Within r2SCAN+rVV10, a C atom (in C2H6NSi; bonded to 3 H and N; one of 2 alike) of reacted SiH3(NMe2) (split into C2H6NSi (on Mo) and 3 × H (on Mo)) on adsorbate-free Mo(110) (adsorbed at an areal density of 0.89/nm²) (remark: other products may be lower) is found to have a d_min(C–H) of 1.09 Å, a largest bond length d(C–H) of 1.10 Å, a length of the C–N bond of 1.45 Å and a height above the topmost non-hydrogen atom of the adsorbate-free surface of 4.3 Å.

Within r2SCAN+rVV10, a C atom (in C12H33HfN4; bonded to 3 H and N; one of 4 alike) of reacted Hf(NEtMe)4 (turned into C12H33HfN4 (with H from the slab, on Ga and O)) on a-InGaZnO4 with OH coverage of 6.9 nm⁻² (adsorbed at an areal density of 0.43/nm²) (remark: one small patch, and a learned potential made the glass; the surface is metastable, as it has a lower form; other products may be lower) is found to have a d_min(C–H) of 1.09 Å, a largest bond length d(C–H) of 1.10 Å, a length of the C–N bond of 1.45 Å and a height above the topmost non-hydrogen atom of the adsorbate-free surface of 2.3 Å.